First-principles data

* CrPdS4 (P2/m): r2SCAN+rVV10 calculated density 4.552 g/cm³, average nearest-neighbor distance 2.366 Å, lattice constant a 4.999 Å, lattice parameter b 3.497 Å, unit cell dimension c 5.982 Å, conventional unit-cell parameter β 90.24 deg
* Cr2MoGe (Ama2): r2SCAN lattice constant a 4.658 Å, lattice parameter b 6.659 Å, unit cell dimension c 6.670 Å, calculated density 8.751 g/cm³, average nearest-neighbor distance 2.394 Å, shortest Mo–neighbor distance in the first coordination shell 2.337 Å
* NbPdSi (Pnma), -1.2% biaxial strain in the (010) plane: PBEsol+DMFT largest persistent d-electron local moment in the paramagnet 0.135 μB, largest instantaneous d-shell magnetic moment 1.745 μB, quasiparticle mass renormalization 1.102
* C10H4Br2N4S4 (P21/c), at 1 GPa: r2SCAN+D4 computed Eg 1.39 eV
* Na3Ba3Sb2Bi (P-62m), +3.6% shear strain between [11-20] and [0001]: MVS computed Eg 1.46 eV
* HfZrTiO6 (P3m1): PBEsol electron effective mass 1.71 m_0
* BiHfMg (P4/nmm): SG4 wavenumber of the lowest-lying optical phonon at the Brillouin zone centre (negative if imaginary) 64.99 cm-1
* PbHgLa (P6_3mc): r2SCAN formation energy per atom -0.57 eV per atom